Calculated properties

ordered In₀.₅Al₀.₅P₀.₅As₀.₅ [P3m1, trigonal]; revPBE; calculated band gap 0.8 eV
ordered Ba₀.₅Sr₀.₅Hf₀.₅Zr₀.₅O₃ [Pmmm, orthorhombic]; GGA-PBEsol; density 6.893 g/cm³; mean distance to the nearest neighbour 2.236 Å; lattice constant a 4.142 Å; lattice constant b 5.860 Å; lattice constant c 5.863 Å; mean distance from Ba to its 12 nearest neighbours 2.942 Å
In2PAs [P-4m2], neutral In-on-P antisite, 32-atom cell; r²SCAN; mean outward shift of the defect site's first shell of neighbours 0.168 Å; largest shift of a host atom 0.273 Å
Fe2Ni [P-3m1]; PW91; magnetic moment 1.8 μB per atom
Ba2LaRuO6 [R-3]; GGA-PBE; calculated widest gap near the Fermi level 1.590 eV; calculated gap between filled and empty levels 0.200 eV
CSi2N4 [P21/m]; r²SCAN; volume 9 Å³ per atom
ordered VCl₁.₅Br₁.₅, point defect S_Cl in a sheet, 16.7% S; LDA+U (remark: doubtful: the cells may differ in a second way, such as a distortion that only some of them made, so their differences needn't come from the stated change); ionization energy 6.9 eV
Ga₃AlN₃P(010) surface [Cm, monoclinic], 8.3 Å film; LDA; calculated smallest direct gap 1.189 eV
HfTiSi2 [Pmn21], (010) surface, 13.3 Å film; GGA-PBEsol; surface energy 2.8 J/m²
TaNbCoAl [F-43m, cubic], point defect W_Nb, 1 in 8; GGA-PBEsol; density of states within about 0.4 eV of the Fermi level 1.208 states/eV per atom; spin polarisation near the Fermi level -17.84 %; largest spin moment on one atom 0.668 μB
In₂Hf₂O₇ [C2/m, monoclinic]; SevenNet-l3i5+D3(BJ) (machine-learned potential); volume 15 Å³ per atom
Se₅S [C2, monoclinic], point defect Br_Se (site 1 of 3), 1 in 30; HSE06@PBE; calculated widest gap near the Fermi level 0.868 eV; calculated gap between filled and empty levels 0.868 eV; net spin moment of the cell 1 μB; largest spin moment on one atom 0.277 μB
ordered Cd₀.₅Mg₀.₅Te [I-42d, tetragonal]; GGA-PBEsol; volume 34 Å³ per atom
Co₃Cu₂(001) surface [C2/m, monoclinic], 11.8 Å film; GGA-PBE; work function 4.0 eV
bismuth oxyselenide(101) surface [I4/mmm, tetragonal], 7.5 Å film; LDA; calculated smallest direct gap 1.797 eV
ordered Sn₀.₅Ge₀.₅Se [Pmc2₁, orthorhombic], 2D sheet, 2 layers; rev-vdW-DF2; mean distance to the nearest neighbour 2.634 Å; height between the outermost atoms 8.452 Å; mean spacing of the layers 5.630 Å